Calculated properties

Compound	Functional	Remark	n-type Schottky barrier [eV]	p-type Schottky barrier [eV]
P63/mmc PtSn(10-10) on Fm-3m CaF2(111)	r²SCAN+rVV10 with HSE06 band edges	this method failed a lab check: a barrier's change between two metals on one substrate	3.58	5.92